Q: What does DFT (r2SCAN) give for Cr_W in Mo2W [P-3m1] (doped with 25% chromium)?
A: The lattice constant a is 4.434 Å, the lattice constant c is 2.722 Å, the mean distance from the doped site to its 8 nearest neighbours is 2.701 Å and the change in volume per atom is -2.217 %.

Q: What does DFT (r2SCAN) give for the (010) surface plane of AlB8GaLu2 [Amm2] (13.8 Å thin film)?
A: The surface energy is 2.85 J/m².

Q: What does DFT-PBEsol give for CsF6GeK [P3m1]?
A: The calculated band gap is 6.01 eV.

Task: estimate the DFT-PBE result for Ga_Ti (site 2 of 3) in Ba2O9SrTi3 [P4mm] (1 out of 6) (remark: doubtful: the moment doesn't fit the electron count, so bands are partly filled on this k-mesh).
Answer: net spin moment of the cell 0.544 μB and largest spin moment on one atom 0.065 μB